Calculated properties

compound; case; functional; remark; net Hf growth per cycle (100 °C) [atoms/nm²]; net Si growth per cycle (100 °C) [atoms/nm²]; net Hf growth per cycle (200 °C) [atoms/nm²]; net Si growth per cycle (200 °C) [atoms/nm²]; net Hf growth per cycle (300 °C) [atoms/nm²]; net Si growth per cycle (300 °C) [atoms/nm²]
HfBr4/Si2Cl6/H2 thermal ALD of HfSi on the Si-terminated HfSi(210) surface (axes b < c < a); doses: 10 Pa for 2 s then 100 Pa for 10 s then 100 Pa for 10 s, with 5 s purges; a mean-field microkinetic model on RPBE//rev-vdW-DF2 (worse than guessing on published processes); "this model missed its lab check; some by-products' volatility is assumed; no growth of HfSi; that may be false, as this functional puts deposition too far uphill"; 0.00; 0.00; 0.00; 0.00; 0.00; 0.00